Calculated properties

With r2SCAN, we obtain for tetragonal ordered Zr₀.₅Ti₀.₅NH (P4mm) a mixing energy relative to ZrNH and TiNH in the P4/nmm structure of 30.66 meV per atom.